{"compound": "Fr2AgSbBr2Cl4", "space_group": "I4/mmm, No. 139", "method": "PBEsol", "electron band mass [m₀]": 0.32}